{"formula": "L12 PtPd3", "case": "-1% biaxial strain in the (001) plane", "xc": "PBEsol", "average DOS within approximately ±0.2 eV of the Fermi level [states/eV per atom]": 1.854, "elastic strain energy [meV/atom]": 1.869, "average in-plane stress (σ_xx + σ_yy)/2 (tensile > 0) [GPa]": -2.210}